{"formula": "vacant O site near the boundary between non-crystalline Al₂O₃ and non-crystalline SiO₂", "case": "4.7 Å into the amorphous SiO2 from interface 1, at a site bonded to 2 Si", "xc": "TASK", "remark": "one site in one model; a metastable level in HSE06; the carrier is trapped on other atoms nearby; its rebonding leaves an atom further out short of a bond; the same calculation in HSE06 missed its lab check", "transition level above valence band of amorphous Al2O3 (+1/0) [eV]": 0.76}